Task: estimate the r²SCAN+rVV10 result for a surface F atom (bonded to Hf; 1.7 Å below the adsorbate-free surface's top heavy atom) beside intact adsorbed CO2 on a-HfO₂ (6.7 F/nm²) (coverage 0.84 per nm²) (remark: one small patch, and a learned potential made the glass; the surface is metastable, as it has a lower form; a bond of the surface opens).
Answer: d(F–Hf) 1.96 Å

Q: What does r²SCAN+rVV10 with PBEsol's Born charges and ε∞ give for rock-salt (B1) MgO in which 4 Mg are replaced by B and 2 Mg are removed, per 16 formula units (lowest arrangement found, stress-free, space group Cm, pseudocubic axes a ≤ b ≤ c, single domain at 0 K and fixed strain) (remark: this method missed its lab check; the rock-salt cell is partly reconstructed; r2SCAN+rVV10 misses the rise in permittivity seen in real (Be,Mg)O films)?
A: The mean zero-frequency dielectric permittivity ε(0) is 7.40, the static ε_r (E ∥ a) is 7.29, the static κ along the b axis is 7.29 and the static dielectric tensor component ε_cc is 7.61.

Q: What does PBEsol give for Pt₂Si (diplatinum silicide) in I4/mmm (in shear on (010) along [100], other stresses relaxed) (remark: the same calculation in r2SCAN missed its lab check; the crystal gives way abruptly)?
A: The ideal shear strength (ISS) taken as the first peak in true stress is 6.49 GPa.

Q: What does TASK give for an As vacancy near the Al₂O₃/GaAs(001) interface with As termination (9.4 Å into the GaAs from interface 1, the upper As-terminated (001) face of GaAs against Al2O3, at a site bonded to 4 Ga) (remark: one site in one model; the same calculation in HSE06 missed its lab check)?
A: The U_eff (q = +2) is -0.48 eV, the U_eff (q = +1) is 1.23 eV and the U_eff (q = 0) is -0.30 eV.

Task: estimate the r²SCAN on HSE06 geometries result for Pd on In's site in bixbyite In2O3 in Ia-3 (charge 0, spin 1/2, on the In site with 6 O at a mean 2.18 Å, about Ci symmetry, nucleus: O with 1 Pd at 2.06 Å and 3 In at 2.17 to 2.24 Å, 2.06 Å from the atom with the most spin, mean of 2 alike) (remark: in a test radical the isotropic part was over 25% off the all-electron value).
Answer: a_iso(¹⁷O) -15.2 MHz and axial component of the ¹⁷O hyperfine tensor, (A∥ − A_iso)/2 -3.00 MHz

Task: estimate the HSE06 result for silicon on the aluminum site near the interface of a-Al₂O₃ on a-SiO₂ (4.9 Å into the amorphous Al2O3 from interface 2, at a site bonded to 5 O) (remark: one site in one model; includes a wider rearrangement of the stack; this method missed its lab check).
Answer: U_eff (q = +1) 5.12 eV

Q: What does PBEsol ΔSCF on r²SCAN+rVV10 geometries give for an O atom (bonded to Si of the surface; accepting an H bond from N) of reacted O3 (split into OH (with H from the slab, on Si), O (on Si) and O (on N)) on β-Si3N4(0001) with 6.0 Si-H and 6.0 NH per nm² (coverage 0.67 per nm²) (remark: its lab check passed, but had no case like this; other products may be lower; less sure, as electrons probably drifted into a level that the hole pulls down)?
A: The E_B(O 1s) (adsorbate-free surface E_vac = 0, calibrated to one experimental line) is 533.51 eV.

Q: What does rev-vdW-DF2 give for an ordered monolayer of the amine C12H27N (R-NH2 → RNH2*, R = dodecyl) on bare MgO(100) (4.55 molecules per nm², 2 per cell) (remark: this kind of calculation missed its lab check)?
A: The monolayer thickness (top atom of the uncoated surface to top atom of the molecules, excluding H) is 14.1 Å.

Task: estimate the HSE06 result for Fe_Ga–As_N in wurtzite gallium(III) nitride (charge 0, spin 5/2, about C3v symmetry, nucleus: Ga with 4 N at 1.93 to 1.97 Å, 2.89 Å from the atom with the most spin, mean of 3 alike).
Answer: C_Q(⁶⁹Ga) -7.92 MHz, electric field gradient asymmetry parameter 0.31, Voronoi spin population of the atom 0.006 electrons, atomic s spin population ρ_s (PAW sphere) 0.001 electrons, p-projected spin magnetization within the atom's PAW sphere 0.001 electrons and atomic d spin population ρ_d (PAW sphere) 0.004 electrons

Q: What does transition-state theory on r²SCAN on r²SCAN+rVV10 geometries give for one triplet O2 molecule in amorphous La2Si2O7 (remark: not checked against measurements; a learned potential made the glass; the search can miss sites where the gas takes an electron or reacts; uncertain by an order of magnitude or more; a real film may be far more permeable; in some cells one of the path's saddles is unconfirmed, so the barrier may be too low, or a lower path may be missing, or the barrier is only a lower bound for its path)?
A: The log10 P (P in mol m⁻¹ s⁻¹ Pa⁻¹, dilute gas, 25 °C, median of 5 cells) is -52.0, the log10 P (P in mol m⁻¹ s⁻¹ Pa⁻¹, dilute gas, 200 °C, median of 5 cells) is -38.6, the log10 P (P in mol m⁻¹ s⁻¹ Pa⁻¹, dilute gas, 400 °C, median of 5 cells) is -31.8 and the log10 P (P in mol m⁻¹ s⁻¹ Pa⁻¹, dilute gas, 900 °C, median of 5 cells) is -24.8.

Task: estimate the DD-PBE0 on HSE06 geometries result for Li_Ga–Fe_Ga in β-gallium(III) oxide in C2/m (charge +1, spin 3, on the Ga site with 4 O at a mean 1.84 Å and the Ga site with 6 O at a mean 2.00 Å, about C1 symmetry, nucleus: O with 2 Ga at 1.90 to 2.02 Å and 1 Li at 1.95 Å, 4.61 Å from the atom with the most spin).
Answer: a_iso(¹⁷O) -10.1 MHz, axial component of the ¹⁷O hyperfine tensor, (A∥ − A_iso)/2 -21.4 MHz, ¹⁷O quadrupole coupling constant -12.7 MHz and Voronoi spin population of the atom 0.842 electrons

Q: What does r²SCAN+rVV10 give for a monolayer of SnS-type SnGeTe₂ whose upper sublayer holds Ge and Te and whose lower sublayer holds Sn and Te (in a form with the polar displacement turned along the zigzag axis, on the polar form's lattice) (remark: not checked against measurements)?
A: The energy difference ΔE relative to the polar phase is 90.74 meV per 4-atom cell.

Q: What does HSE06 give for F on O's site next to Si on Hf's site in HfZrO4 in Pc (polar orthorhombic phase, Hf and Zr in alternate (001) planes, charge 0, spin 1/2, on the O site with 2 Hf and 1 Zr at a mean 2.11 Å, about C1 symmetry) (remark: this charge is never the stable one)?
A: The total spin population on the F atoms is 0.04 electrons, the total spin population on the Hf atoms is 0.02 electrons, the total spin population on the O atoms is 0.31 electrons, the total spin population on the Si atoms is 0.60 electrons and the total spin population on the Zr atoms is 0.03 electrons.

Q: What does ωB97X-D3(BJ) give for gaseous Cr(CO)4(OH2) (name: aquatetracarbonylchromium)?
A: The maximum C-Cr-O angle is 150 deg.

Task: estimate the LAK on r²SCAN geometries result for a Ga atom (bonded to 4 O; 3.07 Å from the defect) at interstitial H (charge +1; as a hydroxyl; nearest metals Ga at 2.3 Å, Ga at 2.4 Å, Ga at 2.6 Å, Zn at 2.6 Å and Ga at 3.1 Å) in amorphous GaZnO_x (Ga/Zn = 5/1) (remark: such values missed their lab check; a learned potential made the glass; the sign means little, as η is near 1).
Answer: ⁷¹Ga NMR quadrupolar coupling parameter C_Q -9.5 MHz

Task: estimate the RPBE on r²SCAN+rVV10 geometries result for a shorted capacitor of wurtzite Al0.67Sc0.33N (0001) between Mo(110) electrodes (8 cation planes thick, ordered alloy with zigzag chains of the rarer cation, bcc Mo strained to fit the film, abrupt single-domain model, with Al in place of all the outermost cations at its top interface, at the bottom electrode) (remark: the same calculation in r2SCAN+rVV10 missed its lab check; includes any change in the interface's bonding).
Answer: ΔΦ_B for electrons (P away from electrode − P toward electrode) -0.50 eV

Q: What does r2SCAN give for C_Y in β-yttrium trifluoride?
A: The Q_Bader(C), q = +1 is 2.63 e, the Q_Bader(C), q = -1 is 1.31 e, the Q_Bader(C), q = -2 is 0.61 e, the Q_Bader(C), q = -3 is 0.03 e, the Q_Bader(C), q = -4 is -0.47 e and the Q_Bader(C), q = -5 is -1.06 e.

Task: estimate the r²SCAN on HSE06 geometries result for Zn_Si–S_Si in c-silicon (charge +1, spin 1/2, about Cs symmetry, nucleus: Si with 4 Si at 2.36 to 2.37 Å, 3.83 Å from the atom with the most spin, mean of 2 alike) (remark: probably depends on the cell's size).
Answer: Voronoi spin population of the atom 0.026 electrons

Task: estimate the r²SCAN-D4//ωB97X-D3(BJ) result for the gas-phase dissociative electron attachment e⁻ + SiCpF3 → SiCpF2⁻ + F (remark: not checked against measurements).
Answer: thermodynamic threshold (T = 0 K) 4.75 eV

Q: What does DD-PBE0 on r²SCAN geometries give for a-SiO₂ of ordinary density, built by bond switching, containing one interstitial Mo atom (charge +1, Fermi level at mid-gap, mean over cells' lowest sites) (remark: not checked against measurements; the glass is a bond-switching model)?
A: The E_sol (ref. free Mo atom) is -1.93 eV.

Task: estimate the ωB97M-V//ωB97X-D3(BJ) result for the initial complex of WBr₅ with Al(C₂H₅)₃ on the gas-phase ligand-exchange pathway to W(C₂H₅)Br₄ + Al(C₂H₅)₂Br (doublet) (remark: not checked against measurements; strong spin-orbit coupling is left out).
Answer: ΔH(298 K) relative to separated reactants -41.7 kJ mol⁻¹

Q: What does r²SCAN+rVV10 + transition-state theory with a kT/h prefactor give for a C dangling bond (backed by three Si, a C adatom on the hollow site) near the interface of SiO2 on the polar faces of 4H-SiC (model 3) (0.5 Å into the amorphous SiO2 from interface 1, the Si face, (0001), of 4H-SiC against SiO2, total charge 0, reaction: C• + H2 → C-H + H) (remark: one path at one site in one model; the products have a lower arrangement; the same calculation in HSE06 missed its lab check)?
A: The log10 k_r (s⁻¹, ZPE-corrected, T = 125 °C) is 8.9 and the log10 k_r (s⁻¹, ZPE-corrected, T = 400 °C) is 10.8.

Q: What does r²SCAN on HSE06 geometries give for Ag on Zn's site next to S on O's site in wurtzite ZnO in P63mc (charge 0, spin 1/2, about C3v symmetry, nucleus: O with 4 Zn at 2.01 to 2.02 Å, 2.67 Å from the atom with the most spin) (remark: in a test radical the isotropic part was over 25% off the all-electron value)?
A: The a_iso(¹⁷O) is -25.3 MHz and the axial component of the ¹⁷O hyperfine tensor, (A∥ − A_iso)/2 is -4.77 MHz.

Q: What does PBEsol on HSE06 geometries give for Mg_Zr–Ge_Zr in monoclinic zirconium dioxide in P2₁/c (charge -1, spin 1/2, about C1 symmetry, nucleus: Zr with 7 O at 2.04 to 2.29 Å, 6.69 Å from the atom with the most spin) (remark: this charge is never the stable one; the isotropic part lacks core polarization)?
A: The anisotropic component (A∥ − A_iso)/2 of the ⁹¹Zr hyperfine tensor is -0.38 MHz.